trinickel silicide (#221), tantalum diffusing by the vacancy mechanism, on the Ni sublattice, in a pair with one Ni vacancy
functional: RPBE on r²SCAN geometries
remark: not checked against measurements
solute–vacancy binding enthalpy at 0 K (positive when the pair is bound): 0.26 eV

IrAl (#221), nickel diffusing by the vacancy mechanism, on the Al sublattice, in a pair with one Al vacancy
functional: RPBE on r²SCAN geometries
remark: not checked against measurements; may not be converged with the cell's size
solute–vacancy binding enthalpy at 0 K (positive when the pair is bound): -0.27 eV

ScAl (#221), iron diffusing by the vacancy mechanism, on the Sc sublattice, in a pair with one Sc vacancy
functional: RPBE on r²SCAN geometries
remark: not checked against measurements; may not be converged with the cell's size
solute–vacancy binding enthalpy at 0 K (positive when the pair is bound): 0.20 eV

tantalum disilicide (#180), palladium diffusing by the vacancy mechanism, on the Ta sublattice, in a pair with one Ta vacancy
functional: RPBE on r²SCAN geometries
remark: not checked against measurements
solute–vacancy binding enthalpy at 0 K (positive when the pair is bound): 0.13 eV

tungsten carbide (#187), potassium diffusing by the vacancy mechanism, on the W sublattice, in a pair with one W vacancy
functional: PBEsol on r²SCAN geometries
remark: not checked against measurements; may not be converged with the cell's size
solute–vacancy binding enthalpy at 0 K (positive when the pair is bound): 2.92 eV

Ta$_{2}$AlC (#194), iridium diffusing by the vacancy mechanism, on the Al sublattice, in a pair with one Al vacancy
functional: PBEsol on r²SCAN geometries
remark: not checked against measurements
solute–vacancy binding enthalpy at 0 K (positive when the pair is bound): -0.03 eV

nickel disilicide (#225), bismuth diffusing by the vacancy mechanism, on the Si sublattice, in a pair with one Si vacancy
functional: optB86b-vdW on r²SCAN geometries
remark: not checked against measurements
solute–vacancy binding enthalpy at 0 K (positive when the pair is bound): 0.87 eV

rhodium silicide (#62), indium diffusing by the vacancy mechanism, Si sublattice, paired with V_Si, lattice parameters b < a < c
functional: RPBE on r²SCAN geometries
remark: not checked against measurements
solute–vacancy binding enthalpy at 0 K (positive when the pair is bound): 0.39 eV

MoC (P-6m2), Ni migration by the vacancy mechanism, on Mo's site, paired with a vacancy of Mo
functional: optB86b-vdW on r²SCAN geometries
remark: not checked against measurements
solute–vacancy binding enthalpy at 0 K (positive when the pair is bound): 0.39 eV

NbAl3 (I4/mmm), Be migration by the vacancy mechanism, on Al's site, paired with a vacancy of Al
functional: RPBE on r²SCAN geometries
remark: not checked against measurements
solute–vacancy binding enthalpy at 0 K (positive when the pair is bound): -0.09 eV

Mo3Al (Pm-3n), Be migration by the vacancy mechanism, starting from Be on Mo's site and a vacancy of Mo, whose lowest pair has Be moved to Al's site
functional: optB86b-vdW on r²SCAN geometries
remark: not checked against measurements; the host rearranges differently round the pair and the lone vacancy
solute–vacancy binding enthalpy at 0 K (positive when the pair is bound): 0.70 eV

nickel monoaluminide (#221), potassium diffusing by the vacancy mechanism, on the Ni sublattice, in a pair with one Ni vacancy
functional: PBEsol on r²SCAN geometries
remark: not checked against measurements; may not be converged with the cell's size
solute–vacancy binding enthalpy at 0 K (positive when the pair is bound): 0.24 eV

vanadium aluminum carbide (#194), osmium diffusing by the vacancy mechanism, on the Al sublattice, in a pair with one Al vacancy
functional: r²SCAN
remark: not checked against measurements
solute–vacancy binding enthalpy at 0 K (positive when the pair is bound): 0.03 eV

zirconium disilicide (#63), cobalt diffusing by the vacancy mechanism, substitutional on the Si site, bound to V_Si, lattice parameters c < a < b
functional: optB86b-vdW on r²SCAN geometries
remark: not checked against measurements
solute–vacancy binding enthalpy at 0 K (positive when the pair is bound): 0.74 eV

TiC (Fm-3m), Na migration by the vacancy mechanism, on Ti's site, paired with a vacancy of Ti
functional: RPBE on r²SCAN geometries
remark: not checked against measurements
solute–vacancy binding enthalpy at 0 K (positive when the pair is bound): 2.21 eV

Ni2Si (Pnma), Os migration by the vacancy mechanism, on Ni's site, paired with a vacancy of Ni, axes b < a < c
functional: PBEsol on r²SCAN geometries
remark: not checked against measurements
solute–vacancy binding enthalpy at 0 K (positive when the pair is bound): 0.18 eV

RuTi (#221), potassium diffusing by the vacancy mechanism, on the Ru sublattice, in a pair with one Ru vacancy
functional: PBEsol on r²SCAN geometries
remark: not checked against measurements
solute–vacancy binding enthalpy at 0 K (positive when the pair is bound): 0.65 eV

ruthenium monosilicide (#221), silver diffusing by the vacancy mechanism, on the Ru sublattice, in a pair with one Ru vacancy
functional: PBEsol on r²SCAN geometries
remark: not checked against measurements; may not be converged with the cell's size
solute–vacancy binding enthalpy at 0 K (positive when the pair is bound): 0.32 eV

trimolybdenum silicide (#223), rhenium diffusing by the vacancy mechanism, on the Mo sublattice, in a pair with one Mo vacancy
functional: r²SCAN
remark: not checked against measurements
solute–vacancy binding enthalpy at 0 K (positive when the pair is bound): 0.19 eV

vanadium mononitride (#187), tin diffusing by the vacancy mechanism, substituting for V, as a complex with a vacant V site
functional: PBEsol on r²SCAN geometries
remark: not checked against measurements; a structure wasn't relaxed in its final electronic state
solute–vacancy binding enthalpy at 0 K (positive when the pair is bound): 0.67 eV

titanium disilicide (#70), potassium diffusing by the vacancy mechanism, substitutional on the Si site, paired with V_Si, lattice parameters a < b < c
functional: RPBE on r²SCAN geometries
remark: not checked against measurements
solute–vacancy binding enthalpy at 0 K (positive when the pair is bound): 1.63 eV

V2N (P-31m), Y migration by the vacancy mechanism, on V's site, paired with a vacancy of V
functional: PBEsol on r²SCAN geometries
remark: not checked against measurements
solute–vacancy binding enthalpy at 0 K (positive when the pair is bound): 1.23 eV